First-principles data

At the r²SCAN level, Sr2Cu2CdO2Se2 (space group I4/mmm) shows a m_e* of 0.17 m0.
According to HSE, KNaCdSnS4 (space group I-4) (+2.25% shear strain between [100] and [001]) has a m_e* of 0.30 m0.
According to GGA-PBEsol, GaLiSe4Sn (space group Aem2, orthorhombic) has a m_e* of 0.15 m0.
According to DFT-LDA, MgAlInS2Te2 (space group C2) has a m_e* of 0.22 m0.